DFT results

Within RPBE, Co_{Mo} in trimolybdenum silicide (Pm-3n) (remark: not checked against measurements; it's magnetic in only some functionals) is found to have a relative formation energy of Co (most stable site = 0) under extreme Mo-rich conditions, at which a native defect forms at no energy cost of 1.87 eV, a relative formation energy of Co (most stable site = 0) under extreme Si-rich conditions, at which a native defect forms at no energy cost of 0.00 eV and an E_f − E_f,min for Co sites at mid-range chemical potentials of 0.14 eV.
Within r²SCAN, Co on Al's site in Al3Zr (I4/mmm) (the 4d Al site, D023 structure) (remark: not checked against measurements; it's magnetic in only some functionals) is found to have a relative formation energy of Co (most stable site = 0) under extreme Al-rich conditions, at which a native defect forms at no energy cost of 1.15 eV, a relative formation energy of Co (most stable site = 0) under extreme Zr-rich conditions, at which a native defect forms at no energy cost of 0.32 eV and an E_f − E_f,min for Co sites at mid-range chemical potentials of 0.32 eV.
Co_{Cu} in CuAl (C2/m) (the 4i Cu site whose nearest neighbor is Al at 2.38 Å, cell with β = 125°) was studied in RPBE (remark: not checked against measurements), where its relative formation energy of Co (most stable site = 0) under extreme Cu-rich conditions, at which a native defect forms at no energy cost equals 0.00 eV, its relative formation energy of Co (most stable site = 0) under extreme Al-rich conditions, at which a native defect forms at no energy cost equals 0.00 eV and its E_f − E_f,min for Co sites at mid-range chemical potentials equals 0.00 eV.
Co_{Si} in dinickel silicide (Pnma) was studied in r²SCAN (remark: not checked against measurements), where its relative formation energy of Co (most stable site = 0) under extreme Ni-rich conditions, at which a native defect forms at no energy cost equals 0.00 eV, its relative formation energy of Co (most stable site = 0) under extreme Si-rich conditions, at which a native defect forms at no energy cost equals 3.16 eV and its E_f − E_f,min for Co sites at mid-range chemical potentials equals 1.48 eV.
Within PBEsol, Co_{Ni} in nickel monoaluminide (Pm-3m) (remark: not checked against measurements; it's magnetic in only some functionals) is found to have a relative formation energy of Co (most stable site = 0) under extreme Ni-rich conditions, at which a native defect forms at no energy cost of 0.00 eV, a relative formation energy of Co (most stable site = 0) under extreme Al-rich conditions, at which a native defect forms at no energy cost of 0.00 eV and an E_f − E_f,min for Co sites at mid-range chemical potentials of 0.00 eV.
Co_{Al} in ruthenium monoaluminide (Pm-3m) was studied in RPBE (remark: not checked against measurements; it's magnetic in only some functionals), where its relative formation energy of Co (most stable site = 0) under extreme Ru-rich conditions, at which a native defect forms at no energy cost equals 0.00 eV, its relative formation energy of Co (most stable site = 0) under extreme Al-rich conditions, at which a native defect forms at no energy cost equals 1.82 eV and its E_f − E_f,min for Co sites at mid-range chemical potentials equals 0.78 eV.
Within PBEsol, Co_{Ir} in IrAl (Pm-3m) (remark: not checked against measurements) is found to have a relative formation energy of Co (most stable site = 0) under extreme Ir-rich conditions, at which a native defect forms at no energy cost of 0.00 eV, a relative formation energy of Co (most stable site = 0) under extreme Al-rich conditions, at which a native defect forms at no energy cost of 0.00 eV and an E_f − E_f,min for Co sites at mid-range chemical potentials of 0.00 eV.
Within PBEsol, Co on Ni's site in NiSi (Pnma) (remark: not checked against measurements) is found to have a relative formation energy of Co (most stable site = 0) under extreme Ni-rich conditions, at which a native defect forms at no energy cost of 0.00 eV, a relative formation energy of Co (most stable site = 0) under extreme Si-rich conditions, at which a native defect forms at no energy cost of 0.00 eV and an E_f − E_f,min for Co sites at mid-range chemical potentials of 0.00 eV.
Co_{Si} in titanium monosilicide (Pnma) was studied in RPBE (remark: not checked against measurements; it's magnetic in only some functionals), where its relative formation energy of Co (most stable site = 0) under extreme Ti-rich conditions, at which a native defect forms at no energy cost equals 0.00 eV, its relative formation energy of Co (most stable site = 0) under extreme Si-rich conditions, at which a native defect forms at no energy cost equals 2.58 eV and its E_f − E_f,min for Co sites at mid-range chemical potentials equals 0.00 eV.
Co_{Mo} in moly disilicide (I4/mmm) was studied in RPBE (remark: not checked against measurements; it's magnetic in only some functionals), where its relative formation energy of Co (most stable site = 0) under extreme Mo-rich conditions, at which a native defect forms at no energy cost equals 3.20 eV, its relative formation energy of Co (most stable site = 0) under extreme Si-rich conditions, at which a native defect forms at no energy cost equals 0.00 eV and its E_f − E_f,min for Co sites at mid-range chemical potentials equals 0.00 eV.
Co_{Ti} in titanium disilicide (Fddd) (with a the shortest axis and c the longest) was studied in r²SCAN (remark: not checked against measurements), where its relative formation energy of Co (most stable site = 0) under extreme Ti-rich conditions, at which a native defect forms at no energy cost equals 1.44 eV, its relative formation energy of Co (most stable site = 0) under extreme Si-rich conditions, at which a native defect forms at no energy cost equals 0.00 eV and its E_f − E_f,min for Co sites at mid-range chemical potentials equals 0.00 eV.
Within RPBE, Co_{Cu} in copper dialuminide (I4/mcm) (remark: not checked against measurements) is found to have a relative formation energy of Co (most stable site = 0) under extreme Cu-rich conditions, at which a native defect forms at no energy cost of 0.00 eV, a relative formation energy of Co (most stable site = 0) under extreme Al-rich conditions, at which a native defect forms at no energy cost of 0.00 eV and an E_f − E_f,min for Co sites at mid-range chemical potentials of 0.00 eV.
Within r²SCAN, Co_{Mo} in Mo3Al (Pm-3n) (remark: not checked against measurements; it's magnetic in only some functionals) is found to have a relative formation energy of Co (most stable site = 0) under extreme Mo-rich conditions, at which a native defect forms at no energy cost of 1.58 eV, a relative formation energy of Co (most stable site = 0) under extreme Al-rich conditions, at which a native defect forms at no energy cost of 0.00 eV and an E_f − E_f,min for Co sites at mid-range chemical potentials of 0.20 eV.
Co_{Si} in platinum monosilicide (Pnma) was studied in r²SCAN (remark: not checked against measurements; the crystal distorts easily, so it may depend on the cell), where its relative formation energy of Co (most stable site = 0) under extreme Pt-rich conditions, at which a native defect forms at no energy cost equals 1.17 eV, its relative formation energy of Co (most stable site = 0) under extreme Si-rich conditions, at which a native defect forms at no energy cost equals 2.28 eV and its E_f − E_f,min for Co sites at mid-range chemical potentials equals 1.72 eV.
Within PBEsol, Co_{i} in Ni2Al3 (P-3m1) (remark: not checked against measurements; it's magnetic in only some functionals) is found to have a relative formation energy of Co (most stable site = 0) under extreme Ni-rich conditions, at which a native defect forms at no energy cost of 0.00 eV, a relative formation energy of Co (most stable site = 0) under extreme Al-rich conditions, at which a native defect forms at no energy cost of 0.77 eV and an E_f − E_f,min for Co sites at mid-range chemical potentials of 0.31 eV.
Within r²SCAN, Co on Si's site in RhSi (Pnma) (remark: not checked against measurements) is found to have a relative formation energy of Co (most stable site = 0) under extreme Rh-rich conditions, at which a native defect forms at no energy cost of 0.00 eV, a relative formation energy of Co (most stable site = 0) under extreme Si-rich conditions, at which a native defect forms at no energy cost of 4.56 eV and an E_f − E_f,min for Co sites at mid-range chemical potentials of 1.46 eV.
Within PBEsol, Co_{Si} in nickel disilicide (Fm-3m) (remark: not checked against measurements; the real crystal may never be dilute in its defects) is found to have a relative formation energy of Co (most stable site = 0) under extreme Ni-rich conditions, at which a native defect forms at no energy cost of 1.19 eV, a relative formation energy of Co (most stable site = 0) under extreme Si-rich conditions, at which a native defect forms at no energy cost of 3.32 eV and an E_f − E_f,min for Co sites at mid-range chemical potentials of 2.25 eV.